{"formula": "a-SiO₂ slab with 4.1 surface OH per nm²", "case": "reaction OH* + BuNH2 → C4H10N* + H2O (BuNH2 = butylamine), 1.45 nm² of surface per supercell", "xc": "HSE06-D3(BJ)//r²SCAN+rVV10", "remark": "not checked against measurements; one patch of a glass that a learned potential made; the slab has a lower form", "reaction energy (from the separated reactants to the separated products) [eV]": 0.19, "reaction energy (from the separated reactants to the separated products, with the surface annealed) [eV]": 0.05}
{"formula": "CH₂(a) → CH(a) + H(a) on TiN(100)-N/Ti", "xc": "rev-vdW-DF2", "remark": "not checked against measurements", "reaction energy (each species adsorbed separately) [eV]": 0.75}
{"formula": "CH₂CO + O → CHCO + OH reaction with all species adsorbed on Mo(110)", "xc": "r²SCAN+rVV10//rev-vdW-DF2", "remark": "not checked against measurements", "reaction energy (each species adsorbed separately) [eV]": 0.52}
{"formula": "bare W(110)", "case": "reaction [C2H5O]* + Hf(MeCp)2Me(OMe) → Me* + [C2H5O]Hf(MeCp)2(OMe) (Hf(MeCp)2Me(OMe) = methoxo(methyl)bis(methylcyclopentadienyl)hafnium) at a full inhibitor layer of ethanol (bound by EtOH → C2H5O* + ½ H2; 6.7 per nm²), less one molecule per cell,, 1.48 nm² cell", "xc": "rev-vdW-DF2//r²SCAN+rVV10", "remark": "not checked against measurements; the reference layer relaxed to a lower form", "reaction energy (from the separated reactants to the adsorbed products) [eV]": -0.57, "reaction energy (from the separated reactants to the separated products) [eV]": -0.21}
{"formula": "a-HfO₂ slab with 6.7 surface OH per nm²", "case": "reaction [C6H6N]* + Hf(MeCp)2Me2 → Me* + [C6H6N]Hf(MeCp)2Me (Hf(MeCp)2Me2 = dimethylbis(methylcyclopentadienyl)hafnium) at a full inhibitor layer of aniline (bound by aniline + OH* → C6H6N* + H2O; 4.2 per nm²), 1.19 nm² of surface per supercell", "xc": "HSE06-D3(BJ)//r²SCAN+rVV10", "remark": "not checked against measurements; one patch of a glass that a learned potential made", "reaction energy (from the separated reactants to the adsorbed products) [eV]": -0.80, "reaction energy (from the separated reactants to the separated products) [eV]": 0.47}
{"formula": "bare bixbyite In2O3(111)", "case": "ligand transfer O* + TiF4 → O-TiF3* + F*, which hands F to a top In atom (originally bonded to 5 O), 1.78 nm² cell", "xc": "RPBE//r²SCAN+rVV10", "remark": "not checked against measurements; the ligand ends on another atom", "reaction energy (from the separated reactants to the product) [eV]": -0.57, "reaction energy (from the separated reactants to the product, at the best site found) [eV]": -0.53}
{"formula": "reaction Ru(dmpd)* + O* → Ru(CH3C(CH2)CC(CH2)CH3)* + OH* on Ru(10-11)", "case": "dmpd: 2,4-dimethylpentadienyl", "xc": "rev-vdW-DF2", "remark": "this method puts whole depositions too far uphill", "reaction energy (each species adsorbed separately) [eV]": 0.36}
{"formula": "otherwise clean Si(001)-2×1, strained by −3.0% in its plane", "case": "reaction PH2* → PH* + H* (decomposition of an adsorbed fragment; the group's H moves to a surface Si atom that is two bonds from its site, and its P atom bonds to a surface Si atom that is two bonds from its site) at the two atoms of one dimer (Si-PH2 and Si-H), 2.22 nm² cell", "xc": "HSE06-D3(BJ)//r²SCAN+rVV10", "remark": "not checked against measurements; a bare dimer is flat rather than buckled in some state", "reaction energy [eV]": -0.29, "reaction energy (to the product, at the best site found) [eV]": -0.66}